- anatase TiO2 in I4_1/amd, substitutional Ni impurity at the Ti site (NiTi), charge +1, spin 1/2, about Cs symmetry, nucleus: Ti with 6 O at 1.87 to 2.39 Å, 2.39 Å from the atom with the most spin: PBEsol on HSE06 geometries (remark: hardly checked against measurements for such a metal; a lower, rearranged state exists) isotropic part of the ⁴⁷Ti hyperfine tensor 1.31 MHz, dipolar hyperfine constant T for ⁴⁷Ti (A∥ = a_iso + 2T) 0.06 MHz
- tetragonal SrTiO3 in I4/mcm, Os on Ti's site, charge +3, spin 1/2, about C1 symmetry, nucleus: Ti with 6 O at 1.86 to 2.11 Å, 4.0 Å from the atom with the most spin, mean of 2 alike: r2SCAN on HSE06 geometries (remark: hardly checked against measurements for such a metal; some of the distortion may be the host's own; in a test radical the isotropic part was over 25% off the all-electron value) isotropic part of the ⁴⁷Ti hyperfine tensor 0.78 MHz, dipolar hyperfine constant T for ⁴⁷Ti (A∥ = a_iso + 2T) -0.06 MHz
- MgO, F-Ti pair (FO–TiMg), charge 0, spin 3/2, about Cs symmetry, nucleus: Ti with 5 O at 2.22 to 2.23 Å and 1 F at 2.28 Å, part of the defect and with the most spin: DD-PBE0 on HSE06 geometries (remark: transition-metal guests' couplings missed their lab check; much of the isotropic part may be the PAW potential's error; the orbital term is left out, and may be large) isotropic part of the ⁴⁷Ti hyperfine tensor 19.1 MHz
- hafnon (HfSiO4), P-Ti pair (PSi–TiHf), charge -2, spin 1/2, about C1 symmetry, nucleus: Ti with 7 O at 2.05 to 2.55 Å, part of the defect and with the most spin: r2SCAN on HSE06 geometries (remark: transition-metal guests' couplings missed their lab check; much of the isotropic part may be the PAW potential's error; the orbital term is left out, and may be large; in a test radical the isotropic part was over 25% off the all-electron value) isotropic part of the ⁴⁷Ti hyperfine tensor 27.9 MHz
- ferroelectric orthorhombic HfO2, substitutional Ti impurity at the Hf site (TiHf), charge -2, spin 1, about C1 symmetry, nucleus: Ti with 7 O at 2.15 to 2.40 Å, part of the defect and with the most spin: r2SCAN on HSE06 geometries (remark: transition-metal guests' couplings missed their lab check; much of the isotropic part may be the PAW potential's error; the electron may be partly the host's own; the orbital term is left out, and may be large; in a test radical the isotropic part was over 25% off the all-electron value) isotropic part of the ⁴⁷Ti hyperfine tensor 20.2 MHz
- AlN, substitutional Ti impurity at the Al site (TiAl), charge -1, spin 1, about C3v symmetry, nucleus: Ti with 4 N at 2.07 to 2.22 Å, part of the defect and with the most spin: PBEsol on HSE06 geometries (remark: transition-metal guests' couplings missed their lab check; much of the isotropic part may be the PAW potential's error; the orbital term is left out, and may be large) isotropic part of the ⁴⁷Ti hyperfine tensor 22.9 MHz